hydrolysis of the Si–Si bond in the SiGe cluster model SiF3-Si(GeH3)3 in aqueous solution, in neat water with 3 additional explicit waters, associative route / PBE0-D3(BJ)/SMD//B3LYP-D4 (remark: this method missed its lab check; the change with temperature is unreliable) / lg(k/s⁻¹) per bond from Eyring theory in pure H2O at 80 °C: -0.1 / lg(k/s⁻¹) per bond from Eyring theory in pure H2O at 160 °C: 0.6
the aqueous oxidation of the Si-H bond of Si(SiH3)2(OH)-H (a cluster model of silicon) by H2O2, 3 further explicit waters, etchant at 1 mol/L, multistep oxidation / r2SCAN-D4/SMD//B3LYP-D4 (remark: this method missed its lab check) / log₁₀(k_TST/s⁻¹) per bond (25 °C, [etchant] = 1 M): 0.3
splitting of the silicon model compound Si(OH)3-SiH2SiH3 at the Si-Si bond by the OH⁻ anion in water, plus 3 explicit H2O, etchant conc. 1 M, proceeding associatively / r2SCAN-D4/SMD//B3LYP-D4 (remark: this method missed its lab check; the change with temperature is unreliable) / log₁₀(k_TST/s⁻¹) per bond (80 °C, [etchant] = 1 M): 5.2
Ge(GeH3)(SiH3)(OH)-GeH3 + H2O2 reaction in water (Ge-Ge bond oxidation, SiGe cluster model), 3 extra explicit waters, c(etchant) = 1 mol/L, oxidation in one step / PBE0-D3(BJ)/SMD//B3LYP-D4 (remark: this method missed its lab check; the change with temperature is unreliable; another saddle is lower in this method; a lower path may exist; ωB97M-V's barriers for Ge and SiGe are far above those from measured etch rates) / log₁₀(k_TST/s⁻¹) per bond (80 °C, [etchant] = 1 M): -9.5